Calculations on the CaRh2Si2(103) surface (I4/mmm, No. 139) (terminated by Rh over Si) with DFT (r2SCAN) yield a surface energy of 1.4 J/m².

With DFT (r2SCAN), we obtain for the A15 IrMo3(100) surface (terminated by half a plane of Mo over Mo2Ir) a surface energy of 3.0 J/m².

Calculations on the AuInO2(01-15) surface (R-3m, No. 166) (terminated by half a plane of Au over O) with DFT (r2SCAN) yield a surface energy of 1.0 J/m².

Calculations on the (111) surface of B2 YCd (Pm-3m) (ending in half a plane of Cd over Y) with DFT (r2SCAN) yield a surface energy of 1.2 J/m².

Calculations on the BiMg2O6P(221) surface (Cmcm, No. 63) (terminated by O over O) with DFT (r2SCAN) yield a surface energy of 0.9 J/m².

Calculations on the Ruddlesden-Popper MoO4Sr2(001) surface (terminated by O over Sr) with DFT (r2SCAN) yield a surface energy of 0.9 J/m².

With DFT (r2SCAN), we obtain for the N2SrZr(10-11) surface (R-3m, No. 166) (terminated by half a plane of Sr over N) a surface energy of 1.3 J/m².

With r²SCAN+rVV10, we obtain for the KPrS4Si(10-4) surface (P21, No. 4) (terminated by K (out of K2Pr2Si2) over S, half a plane of K2Pr2Si2, 2 S, S, S, S, 2 S, KPr2Si2 (out of K2Pr2Si2) and 2 S) a surface energy of 0.4 J/m².

With DFT (r2SCAN), we obtain for the LaMgSi2(116) surface (I41/amd, No. 141) (terminated by Si over Si and La) a surface energy of 1.0 J/m².

Calculations on the Mg4PdSr(101) surface (Pmma, No. 51) (terminated by half a plane of Mg over Sr) with DFT (r2SCAN) yield a surface energy of 0.7 J/m².

Calculations on the (100) surface of Li7Sn2 (Cmmm) (ending in 2 Li over Li3Sn) with DFT (r2SCAN) yield a surface energy of 0.6 J/m².

Calculations on the (0001) facet of ScS (scandium monosulfide) (P63/mmc, No. 194) (terminated by half a plane of S over Sc) with DFT (r2SCAN) yield a surface energy of 1.3 J/m².